boron-doped Hf0.5Zr0.5O2 in the polar Pca2_1 phase, B on 12.5% of cation sites with compensating V_O on 3.12% of O sites, zero stress, single Hf14Zr14B4O62 SQS, single domain, axis 1 ∥ long axis, axis 3 ∥ P (fluorite reference) by DFT (r2SCAN) (remark: not checked against measurements) -> stiffness matrix element C11 283 GPa, stiffness matrix element C22 299 GPa, stiffness matrix element C33 342 GPa, stiffness matrix element C23 97 GPa, stiffness matrix element C13 87 GPa, stiffness matrix element C12 92 GPa
wurtzite-structure GaN containing 4.17 at.% calcium and 2.08 at.% tantalum relative to total cations, σ = 0, monodomain, single SQS configuration, Ga45Ca2TaN48 by DFT (PBEsol) (remark: not checked against measurements) -> stiffness matrix element C11 316 GPa, stiffness matrix element C12 125 GPa, stiffness matrix element C13 99 GPa, stiffness matrix element C33 336 GPa, stiffness matrix element C44 83 GPa
wurtzite-structure AlN containing 4.17 at.% zinc and 4.17 at.% tin relative to total cations, σ = 0, monodomain, single SQS configuration, Al44Zn2Sn2N48 by DFT (PBEsol) (remark: not checked against measurements) -> stiffness matrix element C11 363 GPa, stiffness matrix element C12 133 GPa, stiffness matrix element C13 106 GPa, stiffness matrix element C33 346 GPa, stiffness matrix element C44 104 GPa
polar orthorhombic (Pca21) Hf0.5Zr0.5O2 with C on 3.12% of the cation sites, stress-free, one quasi-random Zr16Hf15CO64 cell, single domain, axis 1 the long one and 3 along the polarization as counted from fluorite by hybrid DFT (HSE06) (remark: not checked against measurements) -> stiffness matrix element C11 344 GPa, stiffness matrix element C22 387 GPa, stiffness matrix element C33 391 GPa, stiffness matrix element C23 127 GPa, stiffness matrix element C13 101 GPa, stiffness matrix element C12 129 GPa
polar orthorhombic HfO2 (space group Pca2_1) with 6.25% of the cations replaced by Al and 3.12% of the anions replaced by F, zero stress, single Hf30Al2O62F2 SQS, single domain, axis 1 ∥ long axis, axis 3 ∥ P (fluorite reference) by hybrid DFT (HSE06) (remark: not checked against measurements) -> stiffness matrix element C11 311 GPa, stiffness matrix element C22 402 GPa, stiffness matrix element C33 404 GPa, stiffness matrix element C23 132 GPa, stiffness matrix element C13 84 GPa, stiffness matrix element C12 118 GPa
wurtzite GaN with Y on 8.33% of the cation sites, (0001) film at -2% biaxial strain, one quasi-random Ga44Y4N48 cell, single domain by DFT (LDA) (remark: not checked against measurements) -> stiffness matrix element C11 348 GPa, stiffness matrix element C12 163 GPa, stiffness matrix element C13 125 GPa, stiffness matrix element C33 374 GPa, stiffness matrix element C44 78 GPa
wurtzite GaN with Ca on 12.5% of the cation sites and Si on 12.5% of the cation sites, stress-free, one quasi-random Ga36Ca6Si6N48 cell, single domain by r²SCAN+rVV10 (remark: not checked against measurements) -> stiffness matrix element C11 297 GPa, stiffness matrix element C12 130 GPa, stiffness matrix element C13 104 GPa, stiffness matrix element C33 320 GPa, stiffness matrix element C44 80 GPa
Be-doped wurtzite ZnO with Be on 8.33% of cation sites, film orientation (0001), -3% biaxial strain, single quasi-random Zn44Be4O48 supercell, mono-domain by r²SCAN+rVV10 (remark: not checked against measurements) -> stiffness matrix element C11 228 GPa, stiffness matrix element C12 145 GPa, stiffness matrix element C13 132 GPa, stiffness matrix element C33 297 GPa, stiffness matrix element C44 34 GPa